DFT results

When Ga on the Y site in Y3GaS6 [Cmc21, No. 36] (8b lattice site, (x, y, z) = (0.18, 0.4, 0.09), growth limit where this defect forms most easily) is calculated with r2SCAN with HSE06 band edges, the defect formation energy ΔHD,q (q = +2, EF = EV) is -1.08 eV, the defect formation energy ΔHD,q (q = 0, EF = EV) is 1.16 eV, the defect formation energy ΔHD,q (q = -1, EF = EV) is 3.43 eV and the defect formation energy ΔHD,q (q = -2, EF = EV) is 5.77 eV.
We ran r2SCAN with HSE06 band edges on interstitial H in chalcopyrite GaAlP2 (growth conditions most conducive to defect formation) and found that its defect formation energy ΔHD,q (q = +1, EF = EV) is 1.06 eV, its defect formation energy ΔHD,q (q = 0, EF = EV) is 2.73 eV and its defect formation energy ΔHD,q (q = -1, EF = EV) is 3.46 eV.
We ran r2SCAN with HSE06 band edges on a substitutional K impurity at the Ba site in Ba2LaNbO6 [C2/m, No. 12] (growth conditions most conducive to defect formation) (remark: further charges may be stable) and found that its defect formation energy ΔHD,q (q = +1, EF = EV) is 0.29 eV and its defect formation energy ΔHD,q (q = -1, EF = EV) is 2.20 eV.
When a vacant Mg site in magnesite (magnesium carbonate) (growth conditions most conducive to defect formation) is calculated with r2SCAN with HSE06 band edges (remark: further charges may be stable), the defect formation energy ΔHD,q (q = -1, EF = EV) is 5.39 eV and the defect formation energy ΔHD,q (q = -2, EF = EV) is 8.14 eV.